{"formula": "Ba2AgSi", "case": "(11-20) slab, approximately 9 Å thick, indexed in the unit cell of the ordered structure", "xc": "HSE03", "remark": "doubtful: a missing or small moment may come from starting with too little spin, or none", "density of states within about 0.2 eV of the Fermi energy [states/eV per atom]": 0.583}
{"formula": "LaIrAuGa2", "sg": "P4/nmm, #129", "case": "(100) facet, film 8.6 angstroms in thickness", "xc": "MACE-MPA-0 (machine-learned potential)", "surface energy [J m⁻²]": 0.88}
{"formula": "CrRh5", "sg": "P-62m, #189", "case": "(10-10) facet, film 12.0 angstroms in thickness", "xc": "MACE-MPA-0 (machine-learned potential)", "surface energy [J m⁻²]": 2.62}
{"formula": "α-TiCr2", "xc": "WC", "density of states within about 0.4 eV of the Fermi energy [states/eV per atom]": 0.677}